Crystal & Space group & Case & Method & Result \\
\hline
trigonal Bi$_5$SbS$_6$ & P3m1 & - & PBE+D3(BJ) & heat of formation -0.38 eV atom⁻¹ \\
hexagonal Ni$_2$AsBi & P$\bar{6}$m2 & +1.5% (0001) biaxial strain & LDA & DOS near E$_F$ (about ±0.2 eV) 0.646 states/eV per atom; ⟨v$_F$⟩ 5.412 10⁵ m/s \\